Formula, System, Theory, Remark, Result
"OH-terminated SiO2(101) (α-cristobalite, single silanols, 4.9 OH nm⁻²)", "etch step (*NH)(*O)2SiF + HCl(g) → (*NH)(*O)SiClF + *OH (HCl breaking the Si-O back bond; NH in place of one of the site's O neighbours), A_cell = 1.63 nm²", RPBE//r2SCAN+rVV10, not checked against measurements, "pre-reaction adsorption energy (negative = favorable) -0.06 eV; reaction energy from separated reactants to product 1.22 eV; reaction energy E_rxn of product formation at the best site located, referenced to infinitely separated reactants 0.54 eV"
"Si(110), with one H on each top Si atom", "etch step (*Si)(*SiH)SiF2 + H2O2(g) → (*SiH)SiF2(OH) + *Si(OH) (H2O2 breaking the Si-Si back bond; once the site has reacted with 1 HF), 1.25 nm² cell", r2SCAN+rVV10, not checked against measurements, pre-reaction adsorption energy (negative = favorable) -0.36 eV; reaction energy from separated reactants to product -5.91 eV
α-Al2O3(0001) bearing 15.3 bridging OH per nm² (hydroxylated), "reaction O-H* + SiI4 → O-SiI3* + HI (first ligand exchange), A_cell = 1.37 nm²", r2SCAN+rVV10, not checked against measurements, "adsorption energy prior to reaction (negative values indicate binding) -0.62 eV; ΔE from infinitely separated reactants to infinitely separated products -0.37 eV; reaction energy at the best site found, after byproduct desorption and relative to the separated reactants -0.61 eV; reaction energy ΔE from non-interacting reactants to adsorbed products, desorption not included -0.80 eV; energy change on desorption of the product molecule (adsorbed → gas) 0.42 eV"
adatom-reconstructed clean Ge(111)-2×2, "reaction InCl3(g) → InCl2* + Cl* (dissociative adsorption; InCl2 goes to the Ge rest atom and Cl to the Ge adatom) at an adatom and the nearest rest atom (bare Ge and bare Ge), in-plane supercell area 1.66 nm²", r2SCAN+rVV10, not checked against measurements, "adsorption energy prior to reaction, negative for binding -2.08 eV; reaction energy relative to the separated reactants -1.73 eV"